harmonic transition-state theory on r2SCAN+rVV10//rev-vdW-DF2 run on the reaction Ru(Me-amd)2(CO)2* + H* → Ru(Me-amd)(CO)2* + HMe-amd* on Ru(0001) precovered with 5.0 H per nm², 1.59 nm² cell, HMe-amd: N,N'-dimethylacetamidine, Me-amd: N,N'-dimethylacetamidinate (remark: the same calculation in rev-vdW-DF2 missed its lab check on clean surfaces' barriers; the saddle has no imaginary mode on a rigid slab; the search may have missed a lower arrangement of the layer; the barrier may be too low, as DFT didn't follow the whole path; DFT didn't follow the whole path; may be too fast, as any rise to the separated fragments isn't counted) finished: log10 k_fwd (s⁻¹ per site, unit coverages) at 200 °C = 4.8, log10 k_fwd (s⁻¹ per site, unit coverages) at 300 °C = 6.3, log10 k_fwd (s⁻¹ per site, unit coverages) at 400 °C = 7.4
harmonic transition-state theory on optB88-vdW//rev-vdW-DF2 run on dissociation of adsorbed CCHCHCHCCHO into adsorbed CCCHCHCCHO and H on Mo(111) (remark: the same calculation in rev-vdW-DF2 missed its lab check on barriers) finished: log10 k_f(200 °C) in s⁻¹ = 10.5, log10 k_f(300 °C) in s⁻¹ = 11.0, log10 k_f(400 °C) in s⁻¹ = 11.3, log10 of the reverse rate coefficient in s⁻¹ per surface site at 300 °C, for unit coverages of the reacting species = 4.4